Computed values

an O vacancy near the HfO2/SiO2/Si0.75Ge0.25(001) interface (Si0.75Ge0.25 strained to Si) (0.3 Å into the Si0.75Ge0.25 from interface 1, the upper (001) face of Si0.75Ge0.25 against SiO2, total charge 0, reaction: Si-Si + H2S → Si-SH + H-Si) was studied in r2SCAN + harmonic transition-state theory (remark: one path at one site in one model; an end point may not be fully relaxed; more than one step, with one saddle converged; only H's modes are counted; no tunnelling; not checked against measurements), where its forward H/D kinetic isotope effect at 125 °C equals 3.5 and its forward H/D kinetic isotope effect at 400 °C equals 2.2. an O vacancy near the interface of SiO2 on polar GaN surfaces (3.0 Å into the amorphous SiO2 from interface 1, the Ga face, (0001), of GaN against SiO2, total charge +1, reaction: Si-H-Si → Si-Si + H on a nearby anion) was studied in r2SCAN + harmonic transition-state theory (remark: one path at one site in one model; only H's modes are counted; no tunnelling; not checked against measurements), where its forward H/D kinetic isotope effect at 125 °C equals 2.2 and its forward H/D kinetic isotope effect at 400 °C equals 1.7. A Si dangling bond (backed by two Si and one Ge, a centre of the Pb family) near the interface of SiO2 on pseudomorphic Si0.5Ge0.5(001) with the in-plane lattice constant of Si (0.9 Å into the Si0.5Ge0.5 from interface 1, total charge 0, reaction: Si• + HCl → Si-Cl + H) was studied in r2SCAN + harmonic transition-state theory (remark: one path at one site in one model; a route with other bond changes is lower; the released atom ends up bonded, not free; only H's modes are counted; no tunnelling; not checked against measurements), where its forward H/D kinetic isotope effect at 125 °C equals 3.7 and its forward H/D kinetic isotope effect at 400 °C equals 2.2. an N dangling bond (backed by two Al and one Ga) near the interface of Si3N4 on the polar faces of Al0.25Ga0.75N (0.8 Å into the Al0.25Ga0.75N from interface 2, the N face, (000-1), of Al0.25Ga0.75N against Si3N4, total charge 0, reaction: N-H → bare N + H on a nearby anion) was studied in r2SCAN + harmonic transition-state theory (remark: one path at one site in one model; only H's modes are counted; no tunnelling; not checked against measurements), where its forward H/D kinetic isotope effect at 125 °C equals 3.8, its forward H/D kinetic isotope effect at 400 °C equals 2.4, its hydrogen-to-deuterium isotope effect on the backward reaction rate at 125 °C equals 3.8 and its hydrogen-to-deuterium isotope effect on the backward reaction rate at 400 °C equals 2.3. an O dangling bond (backed by one Al) near the interface of amorphous Al2O3 on monolayer WSe2 (1.1 Å into the amorphous Al2O3 from interface 2, total charge 0, reaction: O-H + H′2 → O-H′ + HH′) was studied in r2SCAN+rVV10 + harmonic transition-state theory (remark: one path at one site in one model; only H's modes are counted; no tunnelling; not checked against measurements), where its forward H/D kinetic isotope effect at 125 °C equals 1.0, its forward H/D kinetic isotope effect at 400 °C equals 1.3, its hydrogen-to-deuterium isotope effect on the backward reaction rate at 125 °C equals 1.0 and its hydrogen-to-deuterium isotope effect on the backward reaction rate at 400 °C equals 1.3. Within r2SCAN + harmonic transition-state theory, a silicon dangling bond back-bonded to three silicon atoms near the interface of HfSiO4 with Si(001) (0.6 Å into the Si from interface 1, the upper (001) face of Si against HfSiO4, total charge 0, reaction: Si-H + H′2 → Si-H′ + HH′) (remark: one path at one site in one model; only H's modes are counted; no tunnelling; the same calculation in HSE06 missed its lab check) is found to have a forward H/D kinetic isotope effect at 125 °C of 0.7, a forward H/D kinetic isotope effect at 400 °C of 1.0, a hydrogen-to-deuterium isotope effect on the backward reaction rate at 125 °C of 0.7 and a hydrogen-to-deuterium isotope effect on the backward reaction rate at 400 °C of 1.0. Within r2SCAN + harmonic transition-state theory, the oxygen vacancy near the interface between Al2O3 and As-terminated In0.5Ga0.5As(001) (1.8 Å into the amorphous Al2O3 from interface 1, the upper As-terminated (001) face of In0.5Ga0.5As against Al2O3, total charge +2, reaction: H in the O vacancy + H on a nearby anion → the vacancy + H2) (remark: one path at one site in one model; the H2 is bound to the site; the reactants have a lower arrangement; only H's modes are counted, with one too many at the saddle; no tunnelling; not checked against measurements) is found to have a forward H/D kinetic isotope effect at 125 °C of 1.9 and a forward H/D kinetic isotope effect at 400 °C of 1.4. Within r2SCAN + harmonic transition-state theory, a silicon dangling bond back-bonded to three silicon atoms near the interface of HfO2 with Si(001) (0.7 Å into the Si from interface 2, the lower (001) face of Si against HfO2, total charge 0, reaction: Si-H → bare Si + H on a nearby anion) (remark: one path at one site in one model; only H's modes are counted; no tunnelling; the same calculation in HSE06 missed its lab check) is found to have a forward H/D kinetic isotope effect at 125 °C of 2.1, a forward H/D kinetic isotope effect at 400 °C of 1.7, a hydrogen-to-deuterium isotope effect on the backward reaction rate at 125 °C of 5.0 and a hydrogen-to-deuterium isotope effect on the backward reaction rate at 400 °C of 2.7. near-interfacial oxygen vacancy in the Al2O3/Ge(001) system (6.0 Å into the amorphous Al2O3 from interface 1, the upper (001) face of Ge against Al2O3, total charge +1, reaction: H in the O vacancy → the vacancy + H on a nearby anion) was studied in r2SCAN + harmonic transition-state theory (remark: one path at one site in one model; a route with other bond changes is lower; only H's modes are counted; no tunnelling; not checked against measurements), where its forward H/D kinetic isotope effect at 125 °C equals 1.7, its forward H/D kinetic isotope effect at 400 °C equals 1.5, its hydrogen-to-deuterium isotope effect on the backward reaction rate at 125 °C equals 4.9 and its hydrogen-to-deuterium isotope effect on the backward reaction rate at 400 °C equals 2.7. Within r2SCAN + harmonic transition-state theory, a host N atom near the interface of Si3N4 on Si(001) (0.1 Å into the Si from interface 1, total charge +1, reaction: H in a bond of the channel → H on the interface's N) (remark: one path at one site in one model; only H's modes are counted; no tunnelling; not checked against measurements) is found to have a forward H/D kinetic isotope effect at 125 °C of 2.2 and a forward H/D kinetic isotope effect at 400 °C of 1.7. a three-Ga-backed N dangling-bond trap near the Al2SiO5-on-GaN(0001) interface (1.0 Å into the GaN from interface 2, the N face, (000-1), of GaN against Al2SiO5, total charge 0, reaction: N-H → bare N + H on a nearby anion) was studied in r2SCAN + harmonic transition-state theory (remark: one path at one site in one model; only H's modes are counted; no tunnelling; not checked against measurements), where its forward H/D kinetic isotope effect at 125 °C equals 1.4 and its forward H/D kinetic isotope effect at 400 °C equals 1.4. Within r2SCAN + harmonic transition-state theory, an O vacancy near the amorphous SiO2/β-Ga2O3(-201) interface (1.7 Å into the β-Ga2O3 from interface 1, total charge +1, reaction: H in the O vacancy → the vacancy + H on a nearby anion) (remark: one path at one site in one model; only H's modes are counted; no tunnelling; not checked against measurements) is found to have a forward H/D kinetic isotope effect at 125 °C of 1.9, a forward H/D kinetic isotope effect at 400 °C of 1.6, a hydrogen-to-deuterium isotope effect on the backward reaction rate at 125 °C of 4.2 and a hydrogen-to-deuterium isotope effect on the backward reaction rate at 400 °C of 2.4. a silicon dangling bond back-bonded to three silicon atoms near the interface of Al2O3 with Si(001) (0.5 Å into the Si from interface 2, the lower (001) face of Si against Al2O3, total charge -1, reaction: Si-H + H in a bond of the channel → bare Si + H2) was studied in r2SCAN + harmonic transition-state theory (remark: one path at one site in one model; the bonds that change differ from those named; only H's modes are counted; no tunnelling; the same calculation in HSE06 missed its lab check), where its forward H/D kinetic isotope effect at 125 °C equals 2.9, its forward H/D kinetic isotope effect at 400 °C equals 2.0, its hydrogen-to-deuterium isotope effect on the backward reaction rate at 125 °C equals 3.6 and its hydrogen-to-deuterium isotope effect on the backward reaction rate at 400 °C equals 2.6.